Simulation summary

| Crystal | Space group | System | Method | Calculated width of the largest electronic gap close to EF [eV] | Calculated electronic gap between occupied and empty levels [eV] | experiment |
|---|---|---|---|---|---|---|
| cubic gallium mononitride | - | substitutional Ir impurity at the Ga site (Ir_Ga), 1 in 16 | r²SCAN+rVV10 | 0.679 | 0.000 | undoped GaN (zinc blende, F-43m): band gap = 3.28 eV (direct) |
| beta-distrontium silicate | P21/c | - | HISS | 7.295 | 7.295 | - |
| rubidium chloride (RbCl) | R3m | substitutional S impurity at the Cl site (S_Cl) (site 2 of 2), 1 in 14 | GGA-PBEsol | 3.100 | 0.452 | undoped RbCl (Fm-3m): band gap = 8.3 eV |
| Nb2TaK3O9 | Pm | neutral O vacancy (V_O) (site 7 of 9), 30-atom cell | DFT-LDA | 1.497 | 0.000 | - |